Simulation summary

formula, space group, system, method, remark, "Ea(Hf, ⊥ c, 300 °C) for net transport, non-tracer [eV]", log10 of the mass-transport (not tracer) diffusion coefficient of Hf in cm²/s at 100 °C in the basal plane, log10 of the mass-transport (not tracer) diffusion coefficient of Hf in cm²/s at 300 °C in the basal plane, log10 of the mass-transport (not tracer) diffusion coefficient of Hf in cm²/s at 400 °C in the basal plane, frequency factor D0 for net hafnium transport perpendicular to the c axis (not tracer diffusion) [cm²/s], "activation volume for Hf diffusion perpendicular to the c axis, net transport rather than tracer [atomic volumes]"
Al3Hf, #139, "0.2 at.% excess Al, D022 structure", r2SCAN + transition-state theory with r2SCAN vibrations, this method missed its lab check on diffusion in compounds; a lower path may exist, 3.36, -48.1, -32.4, -28.0, 0.001, 0.81